Computed values

LAK on r2SCAN geometries run on amorphous-phase InGaZnO₄, O atom (bonded to 2 In and 2 Zn; 3.14 Å from the defect) at interstitial H (charge +1; as a hydroxyl; nearest metals In at 2.5 Å, Ga at 2.5 Å, Zn at 2.5 Å, In at 2.5 Å and In at 3.0 Å) (remark: such values missed their lab check; a learned potential made the glass) finished: ¹⁷O C_Q = -1.24 MHz